DFT results

[DFT-PBEsol] hexagonal HfTaN₂ (11-20) (space group P-6m2), 7.5 Å film: surface energy = 2.76 J/m2
[r2SCAN+rVV10] monoclinic Co₃Ni₂Si₁₀ (001) (space group C2/m), 8.0 Å film (remark: doubtful: it includes the strain energy of another functional's geometry): surface energy = 2.26 J/m2
[DFT-PBE] wurtzite aluminum nitride (11-20), 9.4 Å film: surface energy = 2.22 J/m2
[DFT (LDA)] monoclinic Al₄SiO₈ (001) (space group C2/m), 7.4 Å film (remark: doubtful: it includes the strain energy of another functional's geometry): surface energy = 2.27 J/m2
[MACE-MPA-0+D3(BJ) (machine-learned potential)] cuprite cuprous oxide (111), 7.3 Å film: surface energy = 1.18 J/m2
[DFT-PBEsol] orthorhombic In₃PAsSb (100) (space group Imm2), 6.5 Å film: surface energy = 0.56 J/m2
[DFT-r2SCAN] wurtzite CdTe (space group P63mc), (10-10) surface, 16.2 Å film (remark: doubtful: it includes the strain energy of another functional's geometry): surface energy = 0.25 J/m2
[DFT-r2SCAN] HfZrCO (space group R3m), (11-20) surface, 8.1 Å film (remark: doubtful: it includes the strain energy of another functional's geometry): surface energy = 2.83 J/m2
[DFT-r2SCAN] beta-Si3N4 (space group P63/m), (0001) surface, 7.3 Å film (remark: doubtful: it includes the strain energy of another functional's geometry): surface energy = 3.04 J/m2; vs lab value: Si3N4 (phase not stated): mean surface energy 1.8 J/m² (clean powder surface)
[SevenNet-0 (machine-learned potential)] B2 CoFe (110), 6.0 Å film: surface energy = 2.10 J/m2
[DFT-PBEsol] orthorhombic ZrPtGe₂ (100) (space group Pmn2₁), 8.2 Å film: surface energy = 1.37 J/m2
[RPBE] In4NP2As (space group R3m), (11-20) surface, 4.0 Å film (remark: doubtful: it includes the strain energy of another functional's geometry): surface energy = 0.26 J/m2
[DFT (LDA)] geikielite (magnesium titanate) (space group R-3), (0001) slab, 9.2 Å film (remark: doubtful: it includes the strain energy of another functional's geometry): surface energy = 1.28 J/m2
[DFT (LDA)] K2PdC2 (space group P-3m1), (11-20) surface, 7.8 Å film: surface energy = 0.50 J/m2
[PET-OMat-S (machine-learned potential)] IrCuAl2 (space group Cmme), (110) surface, 10.8 Å film: surface energy = 1.53 J/m2
[MACE-MPA-0 (machine-learned potential)] hexagonal hafnium monosilicide (10-10) (space group P6₃/mmc), 9.6 Å film: surface energy = 1.38 J/m2